DFT results

TiGeF₆ (space group #2) was studied in r²SCAN, where its bulk modulus B_0 equals 11 GPa.

Within PBEsol, BaPd₄Ge₁₂ (space group #204) is found to have an average volume per atom of 19.1 Å³ per atom.

Cd₄BeS₅ (space group #82) was studied in r²SCAN, where its shear modulus equals 23 GPa and its modulus of elasticity in tension equals 62 GPa.

Li₂La₃C (space group #139) was studied in r²SCAN, where its average volume per atom equals 28.3 Å³ per atom.